{"compound": "amorphous form of Ga2O3", "system": "O atom (neighbours Ga at 1.82 Å (which has 4 O), Ga at 1.91 Å (5 O), Ga at 1.93 Å (5 O); 2.64 Å from the defect) at an O vacancy (charge +2; the missing O was bonded to 3 Ga; nearest metals Ga at 2.6 Å, Ga at 2.8 Å, Ga at 2.8 Å, Ga at 3.0 Å and Ga at 3.2 Å), broadened by 1 eV, energy scale aligned to the experimental peak of ZnO", "method": "r2SCAN with half a core hole", "remark": "such values missed their lab check; a learned potential made the glass", "O K-edge XANES onset energy at σ = 0.25 Mb [eV]": 532.92, "O K-edge XAS intensity-weighted average energy (IWAE, 528–548 eV) [eV]": 539.34, "O K-edge XAS peak position (1st of 3 peaks) [eV]": 535.4, "O K-edge XAS peak position (peak 2 of 3) [eV]": 538.4, "O K-edge XANES peak position (peak 3 of 3) [eV]": 544.8}
{"compound": "gaseous Mo(N2)⁺", "system": "sextet, cation of: (dinitrogen)molybdenum", "method": "ωB97X-D3(BJ)", "center–ligand internuclear distance R(Mo–N) [angstrom]": 2.247}
{"compound": "gaseous Mo(dmae)⁻", "system": "rearranged, anion of: (2-dimethylaminoethoxo)molybdenum", "method": "ωB97M-V//ωB97X-D3(BJ)", "remark": "a ground state's spin is unsure", "spin degeneracy of the electronic ground state": 5}
{"compound": "WOF2⁺ formation from gas-phase WO2F2 (e⁻ + WO2F2 → WOF2⁺ + O + 2e⁻)", "method": "PBE0-D3(BJ)//ωB97X-D3(BJ)", "remark": "not checked against measurements", "thermochemical threshold at 0 K [eV]": 16.17}